According to r2SCAN, ZnSiBi2 (P4/mmm) (remark: doubtful: it includes the strain energy of another functional's geometry) has a formation energy of 0.54 eV/atom.

According to LDA, PtAu3Sn4 (P2/m) has a formation energy of -0.21 eV/atom.

According to optB86b-vdW, Ti2AgCu3 (P3m1) has a density of states within about 0.2 eV of the Fermi level of 0.840 states/eV per atom.

According to PET-MAD-S 1.6 (machine-learned potential), an isolated sheet of HfSSe (+1% equibiaxial in-plane strain) has an energy relative to the unstrained cell of 2.092 meV/atom and a mean in-plane stress, positive in tension of 0.824 N/m.

At the PBEsol level, rock salt CdS (Fm-3m) shows a formation energy of -0.56 eV/atom. Experiment gives CdS (P63mc) a formation enthalpy of -144 kJ/mol, or -0.746 eV/atom (298 K).

At the PBE level, Fe2Cu2InAl (P-6m2) (under 5 GPa) shows a density of states at the Fermi level of 1.001 states/eV per atom, a spin polarisation near the Fermi level of -64.99 % and a largest spin moment on one atom of 2.296 μB.

According to PET-OMat-S (machine-learned potential), ThBi2 (P4/nmm) (at 4 GPa) has a lowest optical phonon at the zone centre (negative if imaginary) of 40.97 cm⁻¹.

At the MS2 level, HfGeSi2O8 (I-4m2) (+2% biaxial strain in the (110) plane) shows an electron effective mass of 0.35 m_e.